DFT results

formula	space group	theory	D(E_F) with spin-orbit interaction [per eV per atom]
DyPtAl	Pnma	r²SCAN	0.45